DFT results

Crystal & Symmetry & System & Theory & Remark & ¹⁷O HFC principal value A$_{ii}$ (lowest in magnitude) [MHz] & Principal component of A(¹⁷O) with the second-largest magnitude [MHz] & ¹⁷O A-tensor eigenvalue of largest magnitude [MHz] & Core spin-polarisation contribution to A$_{iso}$(¹⁷O) [MHz] \\
\hline
A-La$_2$O$_3$ & - & defect pair of a N dopant on an O site and a N dopant on an O site, charge +2, spin 1, on the O site with 6 La at a mean 2.73 Å and the O site with 4 La at a mean 2.39 Å, about Cs symmetry, nucleus: O with 4 La at 2.36 to 2.42 Å, 3.15 Å from the atom with the most spin, mean of 2 alike & HSE06 & - & -0.16 & -1.01 & -2.88 & 0.78 \\
alpha-Al$_2$O$_3$ & - & Rh dopant on an Al site, charge -1, spin 1/2, about C1 symmetry, nucleus: O with 4 Al at 1.81 to 2.01 Å, 4.27 Å from the atom with the most spin & HSE06 & - & -3.50 & -3.60 & -5.43 & 0.35 \\
m-HfO$_2$ & - & defect pair of a Ti dopant on a Hf site and N in an interstitial position, charge +2, spin 1/2, about C1 symmetry, nucleus: O with 4 Hf at 2.08 to 2.26 Å, 2.46 Å from the atom with the most spin & HSE06 & - & -7.73 & -7.74 & -16.4 & 1.93 \\
monoclinic ZrO$_2$ & P2$_1$/c & defect pair of a F dopant on an O site and a Sc dopant on a Zr site, charge +1, spin 1/2, on the O site with 3 Zr at a mean 2.09 Å, about C1 symmetry, nucleus: O with 1 Sc at 2.16 Å and 2 Zr at 2.19 to 2.26 Å, with the most spin & HSE06 & - & 80.1 & 80.9 & -290 & 105 \\
HfZrO$_4$ & Pc & defect pair of a Sc dopant on a Hf site and a Ti dopant on a Hf site, polar orthorhombic phase, Hf and Zr in alternate (001) planes, charge 0, spin 1/2, about C1 symmetry, nucleus: O with 1 Hf at 2.02 Å, 1 Zr at 2.13 Å and 1 Sc at 2.16 Å, 2.71 Å from the atom with the most spin & HSE06 & a lower, rearranged state exists & -0.13 & -0.35 & -19.1 & 5.13 \\
β-Ga$_2$O$_3$ & C2/m & defect pair of a Zr dopant on a Ga site and an O interstitial, charge 0, spin 1/2, on the Ga site with 6 O at a mean 2.00 Å, about C1 symmetry, nucleus: O with 3 Ga at 1.84 to 1.94 Å, 2.19 Å from the atom with the most spin & HSE06 & this charge is never the stable one & -22.5 & -23.1 & -91.0 & 18.9 \\
α-quartz SiO$_2$ & - & defect pair of an As dopant on a Si site and a Sn dopant on a Si site, charge 0, spin 1/2, about C1 symmetry, nucleus: O with 1 Si at 1.62 Å and 1 As at 1.79 Å, 1.79 Å from the atom with the most spin & HSE06 & this charge is never the stable one & -117 & -118 & -214 & 24.6 \\
rutile GeO2 & P42/mnm & Ru on Ge's site, charge +1, spin 3/2, about D2h symmetry, nucleus: O with 3 Ge at 1.88 to 1.91 Å, 3.92 Å from the atom with the most spin, mean of 8 alike & HSE06 & - & -0.07 & -0.11 & -1.22 & 0.18 \\
anatase TiO$_2$ & I4$_1$/amd & Bi dopant on a Ti site, charge 0, spin 1/2, about D2d symmetry, nucleus: O with 3 Ti at 1.93 to 1.95 Å, 4.83 Å from the atom with the most spin, mean of 4 alike & HSE06 & this charge is never the stable one & -0.02 & 0.03 & -3.43 & 0.86 \\